When the reaction AlMe2(OiPr) → AlMe2* + OiPr* (AlMe2(OiPr) = isopropoxodimethylaluminium) on bare TiN(100) (1.16 nm² cell) is calculated with RPBE//r²SCAN+rVV10 (remark: r2SCAN+rVV10 missed its lab check on barriers), the transition-state energy relative to the adsorbed state is 1.89 eV and the apparent barrier (transition state vs. separated reactants) is 1.17 eV. When an O atom (bonded to 1 In and 3 Zn; to 1 In, 1 Ga and 2 Zn without the defect; 2.25 Å from the defect) at an O vacancy (charge +2; the missing O was bonded to 1 In, 1 Ga and 2 Zn; nearest metals Zn at 1.6 Å, In at 2.3 Å, Zn at 2.3 Å, Ga at 2.7 Å and In at 3.4 Å) in amorphous InGaZnO4 (cooled at 270 K/ps) is calculated with r2SCAN (remark: not checked against measurements; a learned potential made the glass; without the cell's charged background, about 0.2 eV higher per unit of positive charge; with the core hole its sign may differ), the O 1s BE shift (initial state only) vs. mean O BE of the defect-free film is 0.16 eV and the O 1s BE shift (initial state only, same atom, defective minus pristine) is -0.17 eV. When anatase TiO2 co-doped with 1 La substituting for Ti and 1 interstitial H per 16 formula units (lowest-energy config. found, stress = 0, SG Pm, ideal anatase axes a ≤ b) is calculated with PBEsol (remark: not checked against measurements), the lattice constant a is 3.772 Å, the unit-cell dimension b is 3.783 Å, the c-axis lattice constant is 10.018 Å, the V/f.u. is 35.74 Å³ and the largest deviation of α, β or γ from 90° is 0.5 deg. When a Ga atom (with a share of the trapped electrons; neighbours O at 1.88, 1.90 and 1.98 Å; nearest metal Zn at 2.33 Å; 4.4 Å from the defect) at interstitial H (charge -1; as a hydroxyl; nearest metals Zn at 2.3 Å, Ga at 2.3 Å, Ga at 2.5 Å, Ga at 3.2 Å and Zn at 3.3 Å) in amorphous Ga-Zn-O with Ga:Zn = 1:1 is calculated with r2SCAN (remark: such values missed their lab check; a learned potential made the glass; it may ionize in a larger cell; metals trap two of the electrons, and in HSE06 such forms are almost never as stable as charge +1; includes a lasting rearrangement of the glass), the ⁷¹Ga quadrupole coupling C_Q (eQV_zz/h) is -21.1 MHz and the asymmetry parameter η of the electric field gradient tensor is 0.21.